DFT-PBEsol gives a neutral sodium vacancy defect in sodium iodate in #62 (40-atom supercell, elemental reference states) a defect formation energy of 4.87 eV.
DFT-r2SCAN gives a neutral As vacancy (site 1 of 2) in Sc5TiAs6 in C2/m (36-atom cell, from the pure elements) a defect formation energy of 3.48 eV.